Calculated properties

KLiTe (space group P4/nmm, #129)
functional: rev-vdW-DF2
net magnetic moment: 0.00 μB/atom

SrNiAl4 (space group Pmma, #51)
functional: DFT-r2SCAN
net magnetic moment: 0.00 μB/atom

Cd2ZnSe3 (space group Cc)
functional: r²SCAN+rVV10
net magnetic moment: 0.00 μB/atom

ThSi2-type YSi2
functional: r²SCAN+rVV10
net magnetic moment: 0.00 μB/atom

Ag2S (space group P212121)
functional: DFT-r2SCAN
net magnetic moment: 0.00 μB/atom

Y2MgS3 (space group P-3m1)
functional: DFT-r2SCAN
net magnetic moment: 0.00 μB/atom

Hf3Rh4Si4 (space group Immm, #71)
functional: DFT-r2SCAN
net magnetic moment: 0.00 μB/atom

BiRhTe (space group P213)
functional: r²SCAN+rVV10
net magnetic moment: 0.00 μB/atom

cubic BAs
functional: B3LYP
net magnetic moment: 0.00 μB/atom

Zn3Al2SeS5 (space group P1)
functional: DFT-HSE06
net magnetic moment: 0.00 μB/atom

La3SnTe2 (space group C2/c)
functional: r²SCAN+rVV10
net magnetic moment: 0.00 μB/atom

Sr2GdBiO6 (space group P2_1/c, #14)
functional: DFT-r2SCAN
remark: the magnetic order is undecided
net magnetic moment: 0.00 μB/atom

VW3 (space group Immm, #71)
functional: DFT-r2SCAN
net magnetic moment: 0.00 μB/atom

AgHg2GaSe4 (space group I-42m, #121)
functional: DFT-HSE06
net magnetic moment: 0.00 μB/atom

Bi8Te3 (space group R-3m, #166)
functional: DFT-r2SCAN
net magnetic moment: 0.00 μB/atom

Sc3HfSi8 (space group Pmm2, #25)
functional: DFT-r2SCAN
net magnetic moment: 0.00 μB/atom

Ta3Ir5 (space group Cmmm, #65)
functional: r²SCAN+rVV10
net magnetic moment: 0.00 μB/atom

Ca3LaIn4 (space group R-3m, #166)
functional: r²SCAN+rVV10
net magnetic moment: 0.00 μB/atom

CaCoC (space group P42/mmc)
functional: DFT-r2SCAN
net magnetic moment: 0.00 μB/atom

TiV2C2 (space group R-3m)
functional: DFT-r2SCAN
net magnetic moment: 0.00 μB/atom

Ga4SnO8 (space group C2/m, #12)
functional: DFT-HSE06
net magnetic moment: 0.00 μB/atom

Sn2MoO5 (space group P2_1/c, #14)
functional: r²SCAN+rVV10
net magnetic moment: 0.00 μB/atom

LaIn3N4 (space group Cm, #8)
functional: DFT-r2SCAN
net magnetic moment: 0.00 μB/atom

Ta2VO6 (space group P4_2/mnm, #136)
functional: DFT-r2SCAN
net magnetic moment: 0.00 μB/atom

BaZnO2 (space group P3121)
functional: DFT-HSE06
net magnetic moment: 0.00 μB/atom

TlAsO2 (space group Pca2_1, #29)
functional: r²SCAN+rVV10
net magnetic moment: 0.00 μB/atom

IrGa4Al (space group I4/mcm)
functional: DFT-r2SCAN
net magnetic moment: 0.00 μB/atom

La2Si3 (space group Imm2, #44)
functional: r²SCAN+rVV10
net magnetic moment: 0.00 μB/atom

TaRhGa (space group P-62m, #189)
functional: r²SCAN+rVV10
net magnetic moment: 0.00 μB/atom

ZrTiCo (space group Imma, #74)
functional: DFT-PBEsol
net magnetic moment: 0.00 μB/atom

GeVO4 (space group I4_1md, #109)
functional: DFT-r2SCAN
net magnetic moment: 0.00 μB/atom

ScTiN2 (space group I4_1/amd, #141)
functional: DFT-r2SCAN
net magnetic moment: 0.00 μB/atom